{"formula": "Ho2O2S", "sg": "P-3m1", "case": "at 600 K", "xc": "r2SCAN", "phonon thermal conductivity [W/mK]": 7.4, "isotopically pure lattice thermal conductivity [W/mK]": 7.4, "lattice thermal conductivity at a grain size of 100 nm [W/mK]": 5.0, "thermal diffusivity α (lattice only) [mm²/s]": 3.0, "isochoric heat capacity per unit volume [MJ/(m³ K)]": 2.46, "specific-heat-weighted anharmonic phonon linewidth in percent of frequency": 2.5}
{"formula": "Ba3OTe2", "sg": "Pnma", "case": "at 600 K", "xc": "r2SCAN+rVV10", "phonon thermal conductivity [W/mK]": 0.65, "isotopically pure lattice thermal conductivity [W/mK]": 0.65, "lattice thermal conductivity at a grain size of 100 nm [W/mK]": 0.58, "thermal diffusivity α (lattice only) [mm²/s]": 0.57, "isochoric heat capacity per unit volume [MJ/(m³ K)]": 1.13, "specific-heat-weighted anharmonic phonon linewidth in percent of frequency": 5.3}
{"formula": "α-AlF3", "sg": "R-3c", "case": "at 300 K", "xc": "r2SCAN", "phonon thermal conductivity [W/mK]": 21, "isotopically pure lattice thermal conductivity [W/mK]": 21, "lattice thermal conductivity at a grain size of 100 nm [W/mK]": 16, "thermal diffusivity α (lattice only) [mm²/s]": 7.2, "isochoric heat capacity per unit volume [MJ/(m³ K)]": 2.86, "specific-heat-weighted anharmonic phonon linewidth in percent of frequency": 1.0, "measured": "AlF3 (phase not stated): thermal conductivity = 0.31 W/(m K) (cross-plane, 0.194-0.544 um film on sapphire)"}
{"formula": "CuAl2-type Ta2Ni", "case": "at 600 K", "xc": "r2SCAN", "remark": "metallic, and in good metals electrons carry most of the heat; by r2SCAN, their part is 18 W/(m K) at 300 K; the lattice part leaves out scattering by electrons, so may be too high", "phononic part of the thermal conductivity for heat flow along the crystallographic a axis [W/mK]": 8.0, "phonon thermal conductivity along b [W/mK]": 8.0, "lattice thermal conductivity κ_l in the c direction [W/mK]": 12}